Computed values

Formula; Symmetry; Case; Method; Result
ScTaAg8; P4/m; -; optB88-vdW; density of states within about 0.2 eV of the Fermi level 0.358 states/eV per atom
La2Lu2PSbBi2; P2/m; -; DFT-PBEsol; formation energy -1.04 eV/atom
orthorhombic Ga2BAs3; Imm2, No. 44; -; DFT (r2SCAN); volume 19.4 Å³/atom
orthorhombic V5Pd; Cmmm, No. 65; using the Nb5Pd cell parameters; DFT-PBEsol; net magnetic moment 0.16 μB/atom